Computed values

crystal  case  method  remark  isotropic ¹¹⁹Sn hyperfine coupling constant A_iso [MHz]  anisotropic ¹¹⁹Sn hyperfine coupling constant b (A∥ = a + 2b) [MHz]
tetragonal rutile SnO₂  Sb atom occupying a Sn lattice site neighboring a Zn atom occupying a Sn lattice site (SbSn–ZnSn), charge 0, spin 1/2, about Cs symmetry, nucleus: Sn with 6 O at 1.99 to 2.16 Å, 2.16 Å from the atom with the most spin  PBEsol on HSE06 geometries  the isotropic part lacks core polarization  157  4.15